Simulation summary

Formula; System; Method; Remark; Result
α-cristobalite SiO₂(101) surface with 4.9 single silanol groups per nm²; "band of the twist of NH2 bonded to N and Ru (mixed with the bend of NH bonded to N and Ru; rock of NH2 bonded to N and Ru; one mode per cell) at the reacting site after the step O-Ru(EtCp)* + N2H4 → O-Ru(NHNH2)* + EtCpH (earlier: Ru(EtCp)(dmpd) binds at O-H and loses dmpd as Hdmpd; dmpd = 2,4-dimethylpentadienyl), in-plane cell area of 1.6 nm²"; DFT-PBEsol; "such values missed their lab check in r2SCAN+rVV10; the product may have lower forms"; harmonic frequency ω 1087 cm^-1
clean Si(001)-2×1, with its top two layers of Ge; band of the rock of AsH2 bonded to Ge (one mode per cell) at the reacting site after the step AsH3(g) → AsH2* + H* (at the two atoms of one dimer (bare Ge and bare Ge)), in-plane cell area of 2.4 nm²; DFT-PBEsol; the product may have lower forms; harmonic frequency ω 594 cm^-1
hydroxyl-covered monoclinic ZrO₂(1̄11) with 4.5 bridged OH groups per nm²; "band of the bend of OH bonded to Hf and two Zr (the higher in wavenumber of 2 such; one mode per cell) at the reacting site before the step O-HfCl3* + H2O → O-HfCl2(OH)* + HCl (earlier: HfCl4 binds at O-H and loses Cl as HCl), in-plane cell area of 1.3 nm²"; r²SCAN+rVV10; such values missed their lab check in r2SCAN+rVV10; "harmonic frequency ω 884 cm^-1; harmonic frequency ω of the deuterated analog (D for H) 652 cm^-1"
amorphous InGaZnO4 with 6.9 OH per nm²; "band of the Ga-O stretch of OH bonded to Ga (the higher in wavenumber of 2 such; one mode per cell) at the reacting site before the step O-HfCl3* + H2O → O-HfCl2(OH)* + HCl (earlier: HfCl4 binds at O-H and loses Cl as HCl), 1.2 nm² cell"; DFT-PBEsol; "such values missed their lab check in r2SCAN+rVV10; one small patch, and a learned potential made the glass; other bonds also changed, which the equation doesn't show"; harmonic frequency ω 669 cm^-1
clean monoclinic HfO₂(1̄11) surface; band of the symmetric Si-C stretch of CH3 bonded to Si (one mode per cell) at the reacting site after the step SiMe3Cl → SiMe3* + Cl*, in-plane cell area of 1.3 nm²; rev-vdW-DF2; "such values missed their lab check in r2SCAN+rVV10; the product may have lower forms"; harmonic frequency ω 602 cm^-1
wurtzite gallium mononitride; Sn substitutional on Ga adjacent to the N self-interstitial (Sn_Ga–Nᵢ), charge 0, C1 but nearly Cs symmetry, local vibrational mode: the 2nd highest of 4; HSE06 at r²SCAN's lattice; -; harmonic frequency ω 792 cm^-1
β-Si₃N₄(0001) surface terminated with 6.0 NH₂ and 6.0 NH per nm²; band of the N-H stretch of weakly hydrogen-bonded NH bonded to two Si (one mode per cell) at the reacting site after the step N-H* + SiCl4 → N-SiCl3* + HCl, in-plane cell area of 1.5 nm²; r²SCAN+rVV10; "such values missed their lab check in r2SCAN+rVV10; the product may have lower forms"; "harmonic frequency ω 3480 cm^-1; harmonic frequency ω of the deuterated analog (D for H) 2541 cm^-1"
OH-terminated α-Al₂O₃(0001) with 15.3 bridging OH nm⁻²; "gain peak (mostly the O-H stretch of weakly hydrogen-bonded OH bonded to two Al; the 3rd highest in wavenumber of 3 such) in the infrared difference spectrum (after less before, reacting groups only, field normal to the surface, 20 cm-1 line width) of the step Ru(dmbd)(CO)3 → Ru(dmbd)(CO)2* + CO (dmbd = 2,3-dimethylbutadiene), in-plane cell area of 1.4 nm²"; r²SCAN+rVV10; "such values missed their lab check in r2SCAN+rVV10; the product may have lower forms"; harmonic frequency ω 3714 cm^-1
uncovered (0001) face of ruthenium; "band of the skeletal bend at C bonded to O, two Ru and W (mixed with the skeletal bend at Ru bonded to C, O and 9 Ru; the 3rd highest in wavenumber of 3 such; one mode per cell) at the reacting site before the step W(CO)5* → W(CO)4* + CO* (earlier: W(CO)6 dissociates at its bond to CO), in-plane cell area of 1.0 nm²"; rev-vdW-DF2; such values missed their lab check in r2SCAN+rVV10; harmonic frequency ω 349 cm^-1